| Compound | Symmetry | System | Functional | Remark | Result |
|---|---|---|---|---|---|
| δ-Al3Ni2 | P-3m1 | +1.6% uniaxial strain along [0001], other dimensions held | GGA-PBE | - | ⟨d_NN⟩ 2.462 Å; d_min(Ni–first shell) 2.446 Å; longest center-to-vertex distance in the Ni coordination polyhedron 2.756 Å |
| ScAs | Fm-3m | on the lattice of ScP | GGA-PBEsol | - | ⟨d_NN⟩ 2.627 Å; mean distance between the arsenic site and the 6 closest atoms 2.627 Å |
| Ag3Cu9Sn4 | Pm | +4.5% uniaxial strain along [001], other dimensions held | GGA-PBE | - | ⟨d_NN⟩ 2.700 Å; d_min(Sn–first shell) 2.718 Å; longest center-to-vertex distance in the Sn coordination polyhedron 3.196 Å |
| Ga2TeSe | - | atomically thin sheet | GGA-PBEsol | - | ⟨d_NN⟩ 2.490 Å; thickness between the outermost atoms 5.109 Å; cell parameter a 3.906 Å; cell length b 20.18 Å; mean distance between the gallium site and the 4 closest atoms 2.529 Å |
| rocksalt FeO | - | +1.12% shear strain between [110] and [001] | GGA-PBE | - | ⟨d_NN⟩ 2.155 Å; d_min(Fe–first shell) 2.155 Å; longest center-to-vertex distance in the Fe coordination polyhedron 2.155 Å |
| Ta2C | No. 162 | on the lattice of W2C | GGA-PBE | - | ⟨d_NN⟩ 2.120 Å; mean distance between the tantalum site and the 3 closest atoms 2.122 Å |
| SrHfTe6 | - | atomically thin sheet, +1% biaxial strain in its plane | GGA-PBEsol | - | ⟨d_NN⟩ 3.066 Å; thickness between the outermost atoms 9.071 Å; d_min(Te–first shell) 2.905 Å; longest center-to-vertex distance in the Te coordination polyhedron 3.779 Å |
| Sn5SeTe4 | No. 12 | on the lattice of Pb5SeTe4 | GGA-PBE | - | ⟨d_NN⟩ 3.202 Å; mean distance between the tin site and the 6 closest atoms 3.249 Å |
| Pd3Sn | No. 59 | on the lattice of Ag3Sn | GGA-PBEsol | - | ⟨d_NN⟩ 2.884 Å; mean distance between the palladium site and the 12 closest atoms 2.953 Å |
| Ti2CSn MAX phase | No. 194 | +1.5% shear strain between [11-20] and [1-100] | r²SCAN | - | ⟨d_NN⟩ 2.337 Å; d_min(Ti–first shell) 2.133 Å; longest center-to-vertex distance in the Ti coordination polyhedron 2.152 Å |
| CuGaS2 | No. 122 | on the lattice of CuInS2 | GGA-PBE | - | ⟨d_NN⟩ 2.417 Å; mean distance between the gallium site and the 4 closest atoms 2.413 Å |
| AuAlAsI | No. 160 | +1.6% biaxial strain in the (0001) plane, other dimensions held | GGA-PBE | - | ⟨d_NN⟩ 2.522 Å; d_min(Au–first shell) 2.421 Å; longest center-to-vertex distance in the Au coordination polyhedron 2.421 Å |
| PtPd2 | No. 164 | on the lattice of PtNi2 | GGA-PBEsol | - | ⟨d_NN⟩ 2.539 Å; mean distance between the palladium site and the 12 closest atoms 2.587 Å |
| ScTaPb2Ge2 | C2 | +4.5% biaxial strain in the (100) plane, other dimensions held | GGA-PBE | - | ⟨d_NN⟩ 2.929 Å; d_min(Ge–first shell) 2.885 Å; longest center-to-vertex distance in the Ge coordination polyhedron 3.097 Å |
| Pb4ZrO6 | No. 167 | on the lattice of Ba4ZrO6 | GGA-PBEsol | - | ⟨d_NN⟩ 2.310 Å; mean first-shell distance at the Pb site 2.838 Å |
| Hf3Co3GeSi2 | No. 174 | +2.25% shear strain between [11-20] and [0001] | GGA-PBEsol | - | ⟨d_NN⟩ 2.478 Å; d_min(Co–first shell) 2.385 Å; longest center-to-vertex distance in the Co coordination polyhedron 3.069 Å |
| AlSb | F-43m | +1.6% biaxial strain in the (001) plane, other dimensions held | GGA-PBEsol | - | ⟨d_NN⟩ 2.696 Å; d_min(Al–first shell) 2.696 Å; longest center-to-vertex distance in the Al coordination polyhedron 2.696 Å |
| Pb2ZrSnO6 | Pmm2 | +1.5% uniaxial strain along [100], other dimensions held | r²SCAN | - | ⟨d_NN⟩ 2.116 Å; d_min(Zr–first shell) 2.038 Å; longest center-to-vertex distance in the Zr coordination polyhedron 2.161 Å |
| ZrTaC2 | No. 166 | +4.5% shear strain between [1-100] and [0001] | DFT-LDA | - | ⟨d_NN⟩ 2.198 Å; d_min(Ta–first shell) 2.180 Å; longest center-to-vertex distance in the Ta coordination polyhedron 2.245 Å |
| Ta2PdSe6 | - | atomically thin sheet, +1.6% uniaxial strain in its plane, at right angles to a shortest lattice vector, other dimensions held | GGA-PBEsol | - | ⟨d_NN⟩ 2.524 Å; thickness between the outermost atoms 3.865 Å; d_min(Pd–first shell) 2.456 Å; longest center-to-vertex distance in the Pd coordination polyhedron 2.459 Å |
| MoWNi | No. 156 | on the lattice of MoCoNi | GGA-PBEsol | - | ⟨d_NN⟩ 2.463 Å; mean distance between the tungsten site and the 12 closest atoms 2.606 Å |
| 2H delafossite CuGaO2 | - | +1% biaxial strain in the (11-20) plane, other dimensions held | DFT-LDA | - | ⟨d_NN⟩ 1.877 Å; d_min(Ga–first shell) 1.983 Å; longest center-to-vertex distance in the Ga coordination polyhedron 1.994 Å |
| Li8HfO6 | No. 148 | +2.4% biaxial strain in the (11-20) plane, other dimensions held | GGA-PBEsol | - | ⟨d_NN⟩ 1.954 Å; d_min(O–first shell) 1.894 Å; longest center-to-vertex distance in the O coordination polyhedron 2.474 Å |
| LiC | No. 187 | - | GGA-PBEsol | doubtful | ⟨d_NN⟩ 2.153 Å; c-axis lattice parameter 3.405 Å; d_min(Li–any atom) 2.153 Å |